Calculated properties

1. [Ru(NH$_3$)$_2$(OH)(H$_2$O)$_3$]⁺(aq), octahedral, singlet: ωB97M-V/SMD//B3LYP-D4 with no outer waters IAO-derived charge on the ruthenium atom 0.81 e, average intrinsic atomic orbital (IAO) charge per ammonia ligand 0.24 e, IAO charge per coordinated H2O (avg.) 0.13 e, IAO charge on the hydroxide ligand -0.69 e, most positive IAO partial charge among the hydrogen atoms 0.429 e
2. aqueous [Ru(C4H3O6)(H2O)3], octahedral, doublet, ligand bound by 1 alcohol O and 2 carboxyl O, protonated at alcohol O; ligand, in any protonation state: L-tartrate: ωB97M-V/SMD//B3LYP-D4 with no outer waters IAO-derived charge on the ruthenium atom 1.31 e, intrinsic atomic orbital charge on the L-tartrate ligand -1.86 e, IAO charge per coordinated H2O (avg.) 0.18 e, most positive IAO partial charge among the hydrogen atoms 0.444 e, Ru atomic spin density 0.86
3. [Ru(C$_4$H$_5$NO$_4$)(H$_2$O)$_3$]⁺(aq), octahedral, doublet, ligand bound by 1 amine N and 2 carboxyl O; ligand, in any protonation state: L-aspartate: ωB97M-V/SMD//B3LYP-D4 with no outer waters IAO-derived charge on the ruthenium atom 1.32 e, intrinsic atomic orbital charge on the L-aspartate ligand -0.92 e, IAO charge per coordinated H2O (avg.) 0.20 e, most positive IAO partial charge among the hydrogen atoms 0.450 e, Ru atomic spin density 0.92